Simulation summary

Hf3Sn4GeN8 (Pm) by DFT (PBE) (remark: doubtful: it includes the strain energy of another functional's geometry) -> mixing energy relative to SnGeN2 and SnHfN2 in the Ima2 structure 2.528 meV atom⁻¹